Simulation summary

At the r²SCAN level, ZrTiCSe (space group P6₃mc, #186) shows a plasma frequency of 2.71 eV, a rms Fermi velocity of 4.16 ×10⁵ m/s, a resistivity times mean free path of 32.4 ×10⁻¹⁶ Ω m², a lowest plasma frequency of 2.17 eV, a highest plasma frequency of 2.93 eV and a resistivity times mean free path along best axis of 27.0 ×10⁻¹⁶ Ω m². According to r²SCAN, 99Ru Mössbauer spectroscopy of La₂RuRh₃As₄ (space group P4̄m2, #115) has an isomer shift against Ru metal (Ru) of -0.61 mm/s, a quadrupole coupling (Ru) of -0.44 mm/s, a field gradient Vzz (Ru) of -5.64 ×10²¹ V/m² and a field gradient's asymmetry (Ru) of 0.00.